Simulation summary

Compound & Symmetry & Case & Functional & DOS near EF (about ±0.2 eV) [states/eV per atom] \\
\hline
(010)-oriented GaCuAu₄ surface & Cmmm & thickness t = 10.9 Å & r2SCAN+D3(BJ)-ATM & 0.334 \\